At the optB86b-vdW level, HfSHCl (space group #160) (remark: doubtful) shows an effective mass of electrons of 0.84 m_0. At the DFT-r2SCAN level, 6H-ZnS (ε_[11$\bar{2}$0] = -1.5%, uniaxial) shows an effective mass of electrons of 0.20 m_0. As measured, unstrained ZnS (phase not stated) has an electron mass of 0.27 m_e. According to LAK, Y$_{3}$Al$_{3}$In$_{2}$N$_{8}$ (space group #10) (using the Y$_{3}$Sc$_{3}$In$_{2}$N$_{8}$ cell parameters) has an effective mass of electrons of 0.22 m_0. At the WC level, LiZrRhSi (space group #216) shows an effective mass of electrons of 0.45 m_0. At the rev-vdW-DF2 level, Sn$_{4}$Se$_{5}$S$_{3}$ (space group #6) (remark: doubtful) shows an effective mass of electrons of 0.50 m_0. At the WC level, Mg$_{2}$Cd$_{2}$S$_{3}$Se (space group #5) shows an effective mass of electrons of 0.18 m_0. According to DFT-PBEsol, Ba$_{2}$CuAg$_{3}$O$_{4}$ (space group #12) (ε$_{biax}$ = -1.2% in the (001) plane) has an effective mass of electrons of 1.18 m_0. According to MVS, Fr$_{2}$AsOF$_{5}$ (space group #107) (-2.4% [110] uniaxial strain, lateral dimensions fixed) has an effective mass of electrons of 0.69 m_0. At the DFT-r2SCAN level, Cs2SnCl5Br (space group I4mm) (on the lattice of Cs2GeCl5Br) shows an effective mass of electrons of 0.52 m_0. According to DFT-HSE06, RbNa$_{2}$Ag$_{3}$P$_{2}$ (space group #166) has an effective mass of electrons of 0.30 m_0. According to DFT-r2SCAN, KAg$_{2}$PCl$_{6}$ (space group #146) (biaxially strained by +3% in the (0001) plane, cell otherwise fixed) (remark: doubtful) has an effective mass of electrons of 1.76 m_0. At the DFT-r2SCAN level, HgPbZn2S3Se (space group Cm) shows an effective mass of electrons of 0.30 m_0. According to DFT (LDA), K$_{2}$BaSiSe$_{4}$ (space group #121) has an effective mass of electrons of 0.27 m_0. At the DFT-PBEsol level, Zn5STe4 (space group Imm2) shows an effective mass of electrons of 0.10 m_0. According to r2SCAN+D3(BJ), La$_{2}$Te$_{2}$S (space group #166) (ε$_{biax}$ = +1.5% in the (0001) plane) has an effective mass of electrons of 0.65 m_0. According to DFT-r2SCAN, Cd$_{6}$S$_{5}$Se (space group #160) (at p = 1 GPa) has an effective mass of electrons of 0.14 m_0. At the DFT-r2SCAN level, CsSnI$_{2}$Br perovskite (space group #123) shows an effective mass of electrons of 0.09 m_0. According to DFT-PBEsol, Mg$_{4}$HgPbSe$_{4}$Te$_{2}$ (space group #8) (biaxially strained by +3% in the (010) plane, cell otherwise fixed) has an effective mass of electrons of 0.22 m_0. According to DFT-r2SCAN, PbHg$_{2}$ZnTe$_{4}$ (space group #115) has an effective mass of electrons of 0.16 m_0. At the DFT-r2SCAN level, BaLa$_{2}$MgS$_{5}$ (space group #140) (ε_[110] = -2%, uniaxial) shows an effective mass of electrons of 0.53 m_0. At the HSE06+D3 level, HgB$_{2}$C$_{8}$N$_{8}$ (space group #164) shows an effective mass of electrons of 1.37 m_0. At the DFT-r2SCAN level, Mg2Pb5Se2Te5 (space group R3m) (remark: doubtful: the gap is so narrow that the bands may be inverted) shows an effective mass of electrons of 0.63 m_0. According to DFT (LDA), C$_{6}$H$_{18}$Cr$_{2}$N$_{12}$ (space group #148) (remark: doubtful) has an effective mass of electrons of 5.80 m_0. According to EV93, C$_{6}$H$_{12}$N$_{2}$PdS$_{4}$ (space group #2) (at p = 6 GPa) (remark: doubtful) has an effective mass of electrons of 1.34 m_0. At the r2SCAN+D3(BJ) level, NaNbS$_{2}$ (space group #187) (ε$_{biax}$ = -2% in the (0001) plane) shows an effective mass of electrons of 0.51 m_0. At the optB88-vdW level, PbZn3Se2Te2 (space group Pmm2) (on the lattice of CdZn3Se2Te2) shows an effective mass of electrons of 0.25 m_0. At the rVV10 level, CS$_{2}$ (space group #205) shows an effective mass of electrons of 1.98 m_0. At the SCAN+rVV10 level, RbVN$_{2}$ (space group #227) shows an effective mass of electrons of 0.25 m_0. At the DFT-r2SCAN level, alpha-Zn2V2O7 (space group C2/c) (at 3 GPa) (remark: doubtful) shows an effective mass of electrons of 2.35 m_0. At the HSE06+D3(BJ) level, C$_{2}$H$_{6}$Br$_{5}$SeTa (space group #36) (ε$_{biax}$ = -0.8% in the (100) plane) (remark: doubtful) shows an effective mass of electrons of 3.23 m_0. According to DFT-r2SCAN, Sr$_{2}$YBiO$_{2}$Te$_{3}$ (space group #8) has an effective mass of electrons of 0.74 m_0. According to r2SCAN+SOC, paraelectric LiTaO$_{3}$ has an effective mass of electrons of 0.64 m_0.